Simulation summary

sphalerite-type Al0.75Sc0.25N with Mg and Hf occupying 4.17% and 4.17% of the cation sublattice, respectively, relaxed lattice parameters and positions (zero stress), one Al32Sc12Hf2Mg2N48 SQS, no configurational averaging by r²SCAN+rVV10 -> CN_eff(Al) 4.0, mean Al bond length 1.911 Å, CN_eff(Sc) 4.0, mean Sc bond length 2.067 Å, CN_eff(Mg) 4.0, mean Mg bond length 2.053 Å
antipolar orthorhombic Pbca HfO2 with cation fractions of 6.25% aluminum and 6.25% tantalum, epitaxially strained to the (001) plane of the polar phase at 0% biaxial strain, in its own lowest-energy orientation, single Hf28Al2Ta2O64 SQS by r²SCAN+rVV10 -> CN_eff(Al) 5.4, mean Al bond length 1.983 Å, CN_eff(Hf) 6.8, mean Hf bond length 2.136 Å, CN_eff(Ta) 6.7, mean Ta bond length 2.049 Å